DFT results

AgAu2Zn in P4/mmm, No. 123 | r2SCAN+SOC (remark: doubtful: the cells may differ in a second way, such as a distortion that only some of them made, so their differences needn't come from the stated change) | mean density of states in a window of roughly ±0.2 eV centred on EF: 0.272 states/eV per atom | average Fermi velocity: 10.07 10⁵ m/s
SrBaBr2 in R-3m, on the lattice of SrCaBr2 | HSE06 | mean density of states in a window of roughly ±0.2 eV centred on EF: 0.598 states/eV per atom | average Fermi velocity: 3.616 10⁵ m/s
HfRhSi2 in Pmn21, No. 31, in the HfNiSi2 lattice | PBEsol | mean density of states in a window of roughly ±0.2 eV centred on EF: 0.357 states/eV per atom
antiperovskite AuCa3N, -2.4% [001] uniaxial strain | HSE06 | mean density of states in a window of roughly ±0.2 eV centred on EF: 0.434 states/eV per atom | E_strain: 4.040 meV/atom | uniaxial stress (tension positive): -2.525 GPa
molybdenum diphosphide in C2/m, No. 12, at 9 GPa | r2SCAN | mean density of states in a window of roughly ±0.2 eV centred on EF: 0.190 states/eV per atom
ScCoZn in Imma | PBEsol+SOC | mean density of states in a window of roughly ±0.2 eV centred on EF: 0.698 states/eV per atom
CuNiTe in F-43m, No. 216, ε_biax = -3% in the (001) plane, all other strains zero | LDA | mean density of states in a window of roughly ±0.2 eV centred on EF: 0.460 states/eV per atom | average Fermi velocity: 6.508 10⁵ m/s | E_strain: 26.52 meV/atom | mean biaxial stress (tension positive): -9.610 GPa
B6TaW2 in R-3m, No. 166 | r2SCAN | mean density of states in a window of roughly ±0.2 eV centred on EF: 0.283 states/eV per atom
Cu2GePd3 in Cmmm, No. 65, -3% [010] uniaxial strain | PBEsol | mean density of states in a window of roughly ±0.2 eV centred on EF: 0.257 states/eV per atom | E_strain: 4.560 meV/atom | uniaxial stress (tension positive): -3.555 GPa
BiO2Y2 in I4/mmm, No. 139 | r2SCAN+SOC | mean density of states in a window of roughly ±0.2 eV centred on EF: 0.128 states/eV per atom
Co3N in P6322 | OFR2 | mean density of states in a window of roughly ±0.2 eV centred on EF: 1.108 states/eV per atom | spin polarization around the Fermi energy: -47.68 % | maximum spin magnetic moment on a single atom: 0.957 μ_B
AsLaTa in P4/nmm, No. 129 | HSE06 (remark: doubtful) | mean density of states in a window of roughly ±0.2 eV centred on EF: 0.696 states/eV per atom
Ge2TaV2W in P4mm, No. 99 | SCAN | mean density of states in a window of roughly ±0.2 eV centred on EF: 0.642 states/eV per atom
Ru2Si in P-62m, No. 189 | rMS-RPBEl | mean density of states in a window of roughly ±0.2 eV centred on EF: 0.650 states/eV per atom
Mg2Pd2Zn in Immm, No. 71 | optB88-vdW | mean density of states in a window of roughly ±0.2 eV centred on EF: 0.302 states/eV per atom
Nb2Pt3Ta in P4/mmm, No. 123 | PBEsol+SOC | mean density of states in a window of roughly ±0.2 eV centred on EF: 0.619 states/eV per atom
NNi3Sn in Pm-3m, No. 221, +1.5% biaxial strain parallel to (111) | HISS | mean density of states in a window of roughly ±0.2 eV centred on EF: 0.361 states/eV per atom | E_strain: 1.944 meV/atom | mean biaxial stress (tension positive): 2.366 GPa
Cu3GeLa4 in Pmm2, No. 25, +0.8% biaxial strain parallel to (001) | MS-B86bl | mean density of states in a window of roughly ±0.2 eV centred on EF: 1.064 states/eV per atom
CNNb2Ta2 in Imm2, No. 44, in the Ta2Mo2CN lattice | HSE12s | mean density of states in a window of roughly ±0.2 eV centred on EF: 0.622 states/eV per atom
Au2Nb in P6/mmm, No. 191, at 8 GPa | r2SCAN | mean density of states in a window of roughly ±0.2 eV centred on EF: 0.277 states/eV per atom | average Fermi velocity: 6.870 10⁵ m/s
Rh4W in I4/m, No. 87 | PBEsol | mean density of states in a window of roughly ±0.2 eV centred on EF: 1.170 states/eV per atom | isotropic shear modulus μ (Hill approximation): 156.0 GPa | Hill-averaged Young's modulus: 400.4 GPa | elastic stiffness constant C11: 494.7 GPa | elastic stiffness constant C12: 186.3 GPa | elastic stiffness constant C13: 239.7 GPa
In3NiPd2 in P-3m1, No. 164 | r2SCAN+rVV10 | mean density of states in a window of roughly ±0.2 eV centred on EF: 0.372 states/eV per atom
InIrRhTi in I-4m2, No. 119, +1% biaxial strain parallel to (001) | LDA | mean density of states in a window of roughly ±0.2 eV centred on EF: 0.303 states/eV per atom | average Fermi velocity: 6.036 10⁵ m/s | E_strain: 2.313 meV/atom | mean biaxial stress (tension positive): 2.730 GPa
MnCo5Pd2 in I4/mmm | MS-B86bl | mean density of states in a window of roughly ±0.2 eV centred on EF: 0.487 states/eV per atom | spin polarization around the Fermi energy: -40.49 % | maximum spin magnetic moment on a single atom: 3.638 μ_B